Calculated properties

| crystal | symmetry | system | functional | remark | result | experiment |
|---|---|---|---|---|---|---|
| Sn₄Ge₇Si | #156 | - | GFN1-xTB (tight binding) | - | shear modulus (Hill average) 17.12 GPa; Young's modulus (Hill average) 46.97 GPa; elastic constant C11 79.77 GPa; elastic constant C12 49.34 GPa; elastic constant C13 45.86 GPa; elastic constant C33 113.6 GPa | - |
| stannite Cu₂CdGeTe₄ | - | - | MACE-MPA-0 (machine-learned potential) | - | formation energy -0.2 eV per atom | - |
| CoZn₂Al₆ | #189 | - | SevenNet-0 (machine-learned potential) | doubtful: it relaxed to a cell whose proportions differ from the given one's by over 8% | formation energy -0.2 eV per atom | - |
| α-copper indium diselenide | - | - | PBEsol | doubtful | lattice thermal conductivity along the c axis at 300 K 7.507 W/(m K) | thermal conductivity = 3.7 W/(m K) (chalcopyrite, 300 K) |
| strontium pyrotantalate (Sr₂Ta₂O₇) | #63 | strained +2.25% in shear between [100] and [001] | evGW0@r2SCAN | - | calculated band gap 5.0 eV | unstrained Sr2Ta2O7 (Cmcm): band gap = 4.6 eV (powder) |
| KLiB₂O₄ | #82 | - | PBEsol | - | hole mass (harmonic mean over directions) 2.103 m_e; highest zone-centre vibration of the computed cell 966.3 cm⁻¹ | - |
| CaCo₂SiGe | #107 | - | PBEsol | - | lowest optical phonon at the zone centre (negative if imaginary) 181.6 cm⁻¹; resistivity from phonons at 300 K (in the basal plane) 15.87 μΩ cm; resistivity from phonons at 300 K (along c) 9.338 μΩ cm; electron-phonon coupling constant λ 0.173; electrons' mean free path at 300 K 12.99 nm | - |
| CaPdGa₂Sn | #107 | in the CaPdGa₂Ge lattice | PBEsol | without LO-TO splitting | highest zone-center phonon frequency 245 cm⁻¹ | - |
| Rb₂AgCl₇ | #139 | - | RS-DDH | - | calculated band gap 2.0 eV | - |
| CaSr₄Se₃S₂ | #8 | - | r2SCAN | - | hole mass (harmonic mean over directions) 0.503 m_e | - |
| SrLaAg₂As₂ | #164 | - | r2SCAN | - | volume 24 Å³ per atom | - |
| YPtAg | #63 | - | PBEsol | - | formation energy -0.8 eV per atom | - |
| Li₄CuNCl₂ | #71 | - | MACE-MPA-0+D3(BJ) (machine-learned potential) | - | volume 15 Å³ per atom | - |
| Nb₃W₂ | #166 | - | r2SCAN | without LO-TO splitting | highest zone-center phonon frequency 242 cm⁻¹ | - |
| Pb₈SSe₆Te | #65 | - | r2SCAN | - | volume 30 Å³ per atom | - |
| Ta₁₀CoIr | #12 | - | HSE06 | - | volume 17 Å³ per atom | - |